At the HSE06 hybrid DFT level, monoclinic GeSi5 (P2/c) shows a volume of 20.5 Å³ per atom. According to SevenNet-l3i5 (machine-learned potential), monoclinic Pb2HgSe2Cl2 (C2/m) has a volume of 34.7 Å³ per atom. According to r2SCAN meta-GGA, rhombohedral Hg2Mg3SSe4 (R3m) ([0001] axis strained uniaxially by +1.6%) has a volume of 27.0 Å³ per atom. At the MACE-MPA-0 (machine-learned potential) level, tetragonal TaW6Al (P4/mmm) shows a volume of 16.1 Å³ per atom.